Calculated properties

GGA-PBEsol predicts that TaFeIr2 (space group I-4m2) (remark: not the ground state) has a longitudinal acoustic velocity (polycrystalline average) of 5.204 km s⁻¹, an aggregate shear-wave velocity VS of 2.961 km s⁻¹ and a θD from the mean sound velocity of 407.8 K.
SOGGA gives trigonal Ba2SrAs2 (space group P-3m1) a C33 of 50.89 GPa, a C44 of 18.60 GPa, a Hill-averaged Poisson ratio of 0.318, a longitudinal acoustic velocity (polycrystalline average) of 3.313 km s⁻¹, an aggregate shear-wave velocity VS of 1.711 km s⁻¹ and a θD from the mean sound velocity of 175.0 K.
PET-MAD-S 1.6 (machine-learned potential) gives monoclinic K2HfF4Cl2 (space group C2/m) a G_VRH of 8.77 GPa, a Hill-averaged Young's modulus of 23.15 GPa, a Hill-averaged Poisson ratio of 0.321, a longitudinal acoustic velocity (polycrystalline average) of 3.010 km s⁻¹, an aggregate shear-wave velocity VS of 1.546 km s⁻¹ and a θD from the mean sound velocity of 189.0 K.
HSE gives BaPtSe6 (space group P-1) a calculated bandgap of 1.56 eV.
r²SCAN predicts that hexagonal Sc2S (space group P63mc) has a ρ0 × λ (∥ c) of 23.63 10⁻¹⁶ Ω m².
r²SCAN predicts that V2ZrTiN4 (space group Cmmm) (remark: not the ground state; doubtful) has a N(E) within ~0.2 eV of EF of 0.669 states/eV per atom.
PET-OMAD-S (machine-learned potential) gives rock salt LiCl (space group Fm-3m) a longitudinal acoustic velocity (polycrystalline average) of 5.484 km s⁻¹, an aggregate shear-wave velocity VS of 3.283 km s⁻¹ and a θD from the mean sound velocity of 427.1 K. Experiment gives it a longitudinal speed of sound of 5.26 km/s (298 K), a transverse speed of sound of 3.058 km/s (NaCl structure, polycrystal, derived from elastic constants and density, VRH average) and a Debye temperature of 420 K.
GGA-PBEsol predicts that ZrTi2Pt3Si3 (space group P3m1) (-2% biaxial strain in the (0001) plane) has an energy relative to the unstrained structure of 13.90 meV atom⁻¹ and an average of the two in-plane principal stresses (tension taken as positive) of -6.534 GPa.